Simulation summary

## P42/nmc-phase HfO<sub>2</sub> whose cation sites are 3.12% Mg and whose O sites are 1.56% vacant, the vacancies compensating the dopant, clamped to the polar phase's (111) plane at +3% biaxial strain, in its own lowest orientation, one quasi-random Hf31MgO63 cell
r²SCAN+rVV10 results
remark: the tetragonal cell is distorted, and is tetragonal only on average
average Born effective charge of Mg: 2.25 e
average Born effective charge of Hf: 5.13 e
average Born effective charge of O: -2.56 e

## polar orthorhombic (Pca21) Hf0.5Zr0.5O2 with Mg on 6.25% of the cation sites and compensating vacancies on 3.12% of the O sites, stress-free, one quasi-random Hf15Zr15Mg2O62 cell
r²SCAN+rVV10 results
average Born effective charge of Mg: 2.28 e
average Born effective charge of Hf: 5.17 e
average Born effective charge of Zr: 5.28 e
average Born effective charge of O: -2.60 e

## polar o-Hf<sub>0.5</sub>Zr<sub>0.5</sub>O<sub>2</sub> with 3.12% of the cations replaced by Mg and 1.56% of the O sites left vacant as compensation, (001) film at +1% biaxial strain, one quasi-random Zr16Hf15MgO63 cell
r²SCAN+rVV10 results
average Born effective charge of Mg: 2.25 e
average Born effective charge of Hf: 5.21 e
average Born effective charge of Zr: 5.29 e
average Born effective charge of O: -2.62 e

## Mg-doped wurtzite ZnO with Mg on 66.7% of cation sites, (0001) film at +1% biaxial strain, one quasi-random Mg32Zn16O48 cell
r²SCAN+rVV10 results
mean basal-plane Born effective charge of Mg (⊥ c): 1.85 e
mean Z*<sub>zz</sub> of Mg (z ∥ c): 1.95 e
mean basal-plane Born effective charge of Zn (⊥ c): 1.96 e
mean Z*<sub>zz</sub> of Zn (z ∥ c): 1.99 e
mean basal-plane Born effective charge of O (⊥ c): -1.88 e
mean Z*<sub>zz</sub> of O (z ∥ c): -1.96 e

## polar o-HfO<sub>2</sub> with 6.25% of the cations replaced by Mg and 3.12% of the O sites left vacant as compensation, (111) film at +2% biaxial strain, one quasi-random Hf30Mg2O62 cell
r²SCAN+rVV10 results
average Born effective charge of Mg: 2.25 e
average Born effective charge of Hf: 5.13 e
average Born effective charge of O: -2.56 e

## Mg-substituted m-phase HfO<sub>2</sub> (P21/c) with a Mg cation fraction of 6.25% and a compensating O-vacancy fraction of 3.12%, stress-free, one quasi-random Hf30Mg2O62 cell
r²SCAN+rVV10 results
average Born effective charge of Mg: 2.24 e
average Born effective charge of Hf: 5.06 e
average Born effective charge of O: -2.52 e